First-principles data

formula  case  theory  remark  C_Q(¹⁷O) [MHz]
low-density a-InGaZnO4 model with ρ = 4.75 g·cm⁻³  O atom (bonded to 2 In and 1 Zn at 1.91 to 2.18 Å), defect-free, melt-quenched sample 3  HSE06 on r2SCAN geometries  such values missed their lab check; a learned potential made the glass; the sign means little, as η is near 1  -3.44
amorphous In-Ga-Zn oxide (In:Ga:Zn = 1:1:2)  O atom (bonded to 1 Ga and 2 Zn; 2.77 Å from the defect) at interstitial H (charge -1; as H on metal; nearest metals Zn at 1.7 Å, Zn at 1.7 Å, Zn at 2.7 Å, In at 2.9 Å and Zn at 3.0 Å)  LAK on r2SCAN geometries  such values missed their lab check; a learned potential made the glass; usually not the lowest form at this charge  4.08